- CsKPb2As2 (space group P3m1): r²SCAN+rVV10 shifted to the HSE06 gap refractive index perpendicular to the c axis at 589 nm 4.09, refractive index n in the crystallographic c direction at λ = 589 nm 3.02
- MnGa2F6 (space group #15): r²SCAN+U shifted to the HSE06 gap refractive index for 589 nm light polarised parallel to the a-axis 1.53, index of refraction along b at a wavelength of 589 nm 1.55, refractive index at 589 nm normal to the ab plane 1.58
- CsNaCuAs (space group #11): r²SCAN+rVV10 shifted to the HSE06 gap RI at 589 nm (30° from the c axis) 2.68, index of refraction along b at a wavelength of 589 nm 3.31, refractive index at 589 nm in a direction 40° from the a axis 3.16
- Na5Bi(P2O7)2 (space group #2): r²SCAN shifted to the HSE06 gap + spin-orbit coupling refractive index at 589 nm for light polarized at 17° to b 1.66, refractive index at 589 nm in a direction 36° from the a axis 1.68, principal refractive index at 589 nm (axis nearly normal to the ab plane) 1.69
- FeGe(BO3)2 (space group P-1): r²SCAN+U shifted to the HSE06 gap principal refractive index at 589 nm (axis nearly normal to the ab plane) 1.80, refractive index at 589 nm for light polarized at 36° to b 1.88, refractive index at 589 nm in a direction 6° from the a axis 1.89
- Co(BrO4)2·6H2O (space group #164): r²SCAN+rVV10 shifted to the HSE06 gap refractive index perpendicular to the c axis at 589 nm 1.63, refractive index n in the crystallographic c direction at λ = 589 nm 1.59
- BaGe2P2 (space group P42mc): r²SCAN shifted to the HSE06 gap refractive index perpendicular to the c axis at 589 nm 4.27, refractive index n in the crystallographic c direction at λ = 589 nm 3.97
- monoclinic Zn3(BO3)2: r²SCAN shifted to the HSE06 gap refractive index at 589 nm in a direction 11° from the a axis 1.66, index of refraction along b at a wavelength of 589 nm 1.72, RI at 589 nm (25° from the c axis) 1.74; vs lab value: Zn3(BO3)2 (phase not stated): refractive index 1.72 (at 589 nm, greatest principal value)
- α-KGdW2O8: r²SCAN shifted to the HSE06 gap RI at 589 nm (31° from the c axis) 2.10, refractive index at 589 nm in a direction 32° from the a axis 2.16, index of refraction along b at a wavelength of 589 nm 2.18; vs lab value: refractive index 2.02 (at 800 nm)
- CsTiW2O8 (space group #12): r²SCAN+U shifted to the HSE06 gap RI at 589 nm (42° from the c axis) 1.85, refractive index at 589 nm in a direction 44° from the a axis 1.90, refractive index at 589 nm for light polarized at 15° to b 1.94
- C9H12ClN3O4 (space group #2): r²SCAN+rVV10 shifted to the HSE06 gap refractive index at 589 nm for light polarized at 38° to b 1.55, RI at 589 nm (35° from the c axis) 1.95, refractive index at 589 nm in a direction 45° from the a axis 2.20
- NaV5Se8 (space group #8): r²SCAN shifted to the HSE06 gap RI at 589 nm (7° from the c axis) 3.06, refractive index (589 nm, nearly ⊥ bc plane) 3.34, index of refraction along b at a wavelength of 589 nm 3.29